Simulation summary

Compound & System & Functional & Remark & Core-level Al 2p binding energy (from the Fermi level, calibrated to one measured line) [eV] \\
\hline
TiN(001)/m-HfO$_{2}$(010)/TiN(001) stack with 7.5 extra O atoms per nm² & added Al atom (bonded to 1 O at 1.83 Å and 4 N at 2.06 to 2.17 Å; in the electrode's outer plane) at Al on Ti's site (in the electrode's outer plane) in a stack & r2SCAN ΔSCF & atoms' shifts narrowly missed their lab check; one small model of the interface; the oxide's binding energies are probably too high & 74.52 \\